r2SCAN+rVV10 with HSE06 band edges gives tellurium at the antimony position in Sb2S6O21 in P-1 (on the 2i (0.24, 0.08, 0.74) site) a number of unpaired spins in charge state +1 of 0.00, a number of unpaired spins in charge state 0 of 1 and a number of unpaired spins in charge state -1 of 0.00.